Calculated properties

Crystal, Case, Functional, Lattice parameter a [Å], Thickness between the outermost atoms [Å], avg. dopant–NN distance (3 neighbors) [Å], Relative change in area per atom [%]
P, "Sb substituting for P in a sheet, 1 in 32", r2SCAN meta-GGA, 3.291, 1.665, 2.545, 1.466